Simulation summary

Q: What does PBE0-D3(BJ)//ωB97X-D3(BJ) give for the gas-phase ion-pair formation e⁻ + MoCpMe(CO) → MoMe(CO)⁺ + Cp⁻ + e⁻ (remark: not checked against measurements; a ground state's spin is unsure)?
A: The thermochemical threshold energy at 0 K is 8.99 eV.